{"formula": "InGaZnO4 (space group R3m) doped with 3.1×10²¹ cm⁻³ W on 25% of the Zn sites", "case": "host crystal with unmixed Ga and Zn layers at its undoped r2SCAN lattice constants, regularly spaced neutral dopants on sites with mirror symmetry only, without spin-orbit effects", "xc": "LAK on r2SCAN geometries", "remark": "not checked against measurements; another form is close in energy, and other methods may prefer it; its carriers are neither clearly free nor bound; the valence band edge is ill-defined", "mean energy of the minority-spin W d level in the conduction band (above the valence band edge) [eV]": 5.37, "bottom of the minority-spin W d level in the conduction band (above the valence band edge) [eV]": 4.75, "top of the minority-spin W d level in the conduction band (above the valence band edge) [eV]": 6.05, "occupancy of the minority-spin W d level in the conduction band [%]": 0.0, "share on W of the minority-spin W d level in the conduction band [%]": 55}